Simulation summary

- tetragonal HfZnCu₂Te₄ (#111): HSEsol formation energy -0.57 eV/atom